HSE06 predicts that Al on Ge's site next to Al on Ge's site in alpha-quartz GeO2 (space group P3121) (charge -1, spin 1/2, about C1 symmetry, nucleus: Ge with 4 O at 1.71 to 1.76 Å, 3.97 Å from the atom with the most spin) (remark: the isotropic part lacks core polarization) has a ⁷³Ge Fermi contact hyperfine interaction of 1.27 MHz and a b(⁷³Ge) (hyperfine tensor with A∥ = a + 2b) of -0.08 MHz.
PBEsol predicts that Pca2₁ Hf0.5Zr0.5O2 with 3.12% Sr on cation sites, compensated by vacancies on 1.56% of O sites (uniform switching through the tetragonal structure, (001) film, ε_biax = -1%, one quasirandom Zr16Hf15SrO63 cell) (remark: not checked against measurements) has a ferroelectric switching barrier of 53.1 meV per formula unit, a ΔE(reversed − initial), same dopant site occupancy of 29.1 meV per formula unit and a P_s along c (ΔP/2) of 51.9 μC/cm².
HSE06 predicts that Al on C's site next to O on C's site in C (space group Fd-3m) (charge -2, spin 1/2, about C1 symmetry, nucleus: Al with 1 O at 1.64 Å and 4 C at 1.81 to 2.21 Å, part of the defect, 2.5 Å from the atom with the most spin) has a ²⁷Al quadrupolar coupling constant of -14.3 MHz, an EFG asymmetry parameter η of 0.41, a Voronoi spin population of the atom of 0.008 electrons, a l = 0 projected spin population in the atom's PAW sphere of -0.001 electrons, a p-projected spin magnetization within the atom's PAW sphere of -0.001 electrons and a d-projected spin magnetization within the atom's PAW sphere of 0.002 electrons.
ωB97X-D3(BJ) predicts that the product complex of the gas-phase ligand exchange Zr(N(CH3)2)4 + Si2H6 → ZrH(N(CH3)2)3 + CH3N(CH3)SiH2SiH3 (spin singlet) has an entropy relative to the separated reactants at 298 K and 1 bar of -197.6 J/(mol K), a Zr···Si separation in the additional bonding contact between the reactants of 2.89 angstrom, a Mayer bond order for the additional inter-reactant Zr-Si bond of 0.24, a Zr···H separation in the additional bonding contact between the reactants of 2.62 angstrom, a Mayer bond order for the additional inter-reactant Zr-H bond of 0.12 and a Hirshfeld group charge Q of the atoms originating from the first reactant of 0.12 e.
DD-r2SCAN predicts that a copper atom occupying a titanium lattice site in rutile (TiO2) (net magnetization 2 μB (q = -1), 1 μB (q = -2)) (remark: depends on the cell's size; the host also self-traps holes; such values missed their lab check) has a vertical optical emission energy, defect to valence band, charge -2 before capture of 0.33 eV and a vertical valence-band-to-defect transition energy, initial charge -1 of 1.95 eV.
r²SCAN predicts that an In atom (with a share of the trapped electrons; neighbours O at 2.16, 2.29, 2.30 and 2.50 Å; nearest metal In at 2.84 Å; 1.77 Å from the defect) at an O vacancy holding one H (charge -1; as H on metal; the missing O was bonded to 2 In and 1 Zn; nearest metals In at 1.5 Å, In at 1.8 Å, Zn at 2.1 Å, Ga at 3.3 Å and Zn at 3.5 Å) in low-density amorphous InGaZnO4 (5.24 g/cm³) (remark: such values missed their lab check, which had only other elements; a learned potential made the glass; it may ionize in a larger cell; metals trap two of the electrons, and in HSE06 such forms are almost never as stable as charge +1) has a C_Q(¹¹⁵In) of -377 MHz and an EFG asymmetry parameter η of 0.70.
r2SCAN+rVV10 predicts that a surface In atom (bonded to 4 O, and to F of the adsorbate; 1.2 Å below the adsorbate-free surface's top heavy atom) beside reacted MoF6 (split into F5MoO (with O from the slab, on In) and F (on In)) on fluorinated bixbyite In2O3(111), with 3.4 bridging F per nm² (coverage 0.56 per nm²) (remark: other products may be lower) has a shortest In–O bond of 2.09 angstrom, a d_max(In–O) of 2.23 angstrom and a surface–adsorbate In–F bond length of 2.17 angstrom.
RPBE//rev-vdW-DF2 predicts that RuOF4 on the (0001) surface of ruthenium precovered with 23.6 boron atoms per nm² (supercell area of 1.02 nm²) (remark: the same calculation in rev-vdW-DF2 missed its lab check on clean surfaces; it may split as it lands; the layer has a lower arrangement that the search missed; the search may have missed a lower arrangement of the layer) has an E_ads (negative if bound) of -3.73 eV.
r2SCAN molecular dynamics predicts that the recoil ejection of HfF from the surface of hydroxylated monoclinic HfO2(001), with 7.6 bridging OH per nm², then modified (OH replaced by F: 0.9 per nm²) (kick along the outward normal to the group HfF as a whole with ligands that it shared with its neighbours, which has 5 Hf-O and 1 F-Hf bonds to the surface and whose Hf lies 1.75 Å below the highest atom, 1.06 nm² cell at 0 K, one trajectory after a recoil of 17.99 eV, the departing fragment being the kicked atoms with any ligands that hung on them, less any that have broken away) (remark: may be off, as the trajectory didn't conserve energy well) has a normal kinetic energy of the departing fragment at 13.3 fs of 15.43 eV, a normal kinetic energy of the departing fragment at 26.8 fs of 12.41 eV, a normal kinetic energy of the departing fragment at 41.8 fs of 9.86 eV, a normal kinetic energy of the departing fragment at 58.3 fs of 7.63 eV, a normal kinetic energy of the departing fragment at 79.3 fs of 4.84 eV and a normal kinetic energy of the departing fragment at 104.8 fs of 3.19 eV.
PBEsol predicts that aluminum hopping between interstitial positions in cubic Y2O3 (space group No. 206) (path: the lowest for long-range travel, charge +1) (remark: a rival form or path lies close; not checked against measurements) has a volume of migration, defined as +∂E_m/∂p of 6.2 Å3, a strain derivative of the migration barrier for biaxial strain in the (001) plane (tensile positive), minimum over orientations of -96 meV/%, a highest slope of migration energy vs. tensile biaxial strain in the (001) plane among hop orientations of 17 meV/%, a minimum strain derivative of the migration barrier over orientations, uniaxial stress along [110] (tensile strain positive) of -117 meV/% and a maximum strain derivative of the migration barrier over orientations, uniaxial stress along [110] (tensile strain positive) of 40 meV/%.
r2SCAN+rVV10 predicts that CH4 on α-quartz SiO2(10-10) hydroxylated with 7.6 vicinal ≡Si–OH per nm² (adsorbed as the whole molecule, 0.76 per square nanometre) has a shortest non-bonded adsorbate C to surface H distance of 2.86 angstrom and a largest change in d(C–H) from the free to the adsorbed molecule of 0.001 angstrom.
harmonic transition-state theory on rev-vdW-DF2 gives Al(CH3)2Cl_ad → Al(CH3)Cl_ad + CH3_ad on F-precovered Al3Ti(110) (Al-term., 15.0 F_ad/nm²) (supercell area of 1.4 nm²) (remark: this method missed its lab check on clean surfaces' barriers; the surface itself rearranges; the layer rearranges into a higher form than its reference, and a lower one may exist; the layer has a lower arrangement that the search missed; the barrier may be too high, as the path starts above the reactants' lowest state; may include a further rebuilding of the surface; may be too fast, as any rise to the separated fragments isn't counted) a log₁₀ of the forward rate constant k_f (s⁻¹) at 200 °C of -2.7, a log₁₀ of the forward rate constant k_f (s⁻¹) at 300 °C of 0.0 and a log₁₀ of the forward rate constant k_f (s⁻¹) at 400 °C of 1.8.